DFT results

We ran rev-vdW-DF2 on SiH(CH3)3 adsorbed on Mo(110) precovered with 7.1 CH3 per nm² (1.12 nm² cell) (remark: this method missed its lab check on clean surfaces) and found that its Ead (negative = bound) is -0.34 eV.